Computed values

We ran DFT (PBEsol) on 4H-SiC ((0001) plane strained biaxially by -2.4%) and found that its direction-averaged hole mass mh (harmonic mean) is 0.741 mₑ, its strain energy per atom is 23.57 meV per atom and its average in-plane stress (tensile positive) is -15.82 GPa. As measured, unstrained SiC (4H, P63mc) has a hole mass of 1 m_e (300 K).
When ordered Mg₂Ge₀.₅Si₀.₅O₄ [#156] ([0001] axis strained uniaxially by -1.6%) is calculated with WC, the direction-averaged hole mass mh (harmonic mean) is 3.426 mₑ.